ωB97M-V//ωB97X-D3(BJ) run on gas-phase silyl group transfer between NbI₅ and Si₂H₆ producing Nb(SiH₃)I₄ and SiH₃I (remark: not checked against measurements) finished: reaction Gibbs free energy (T = 100 °C, p = 1 bar) = -14.2 kJ/mol, reaction Gibbs free energy (T = 200 °C, p = 1 bar) = -14.9 kJ/mol, reaction Gibbs free energy (T = 300 °C, p = 1 bar) = -15.6 kJ/mol, reaction Gibbs free energy (T = 400 °C, p = 1 bar) = -16.3 kJ/mol
ωB97M-V//ωB97X-D3(BJ) run on the gas-phase reaction MoCl5 + SiH3NHSiH3 → Mo(N(SiH3)2)Cl4 + HCl, second reactant: a molecular model of an imide bridge; surface modeled: silicon nitride (remark: not checked against measurements) finished: reaction Gibbs free energy (T = 100 °C, p = 1 bar) = -15.3 kJ/mol, reaction Gibbs free energy (T = 200 °C, p = 1 bar) = -11.4 kJ/mol, reaction Gibbs free energy (T = 300 °C, p = 1 bar) = -7.7 kJ/mol, reaction Gibbs free energy (T = 400 °C, p = 1 bar) = -4.2 kJ/mol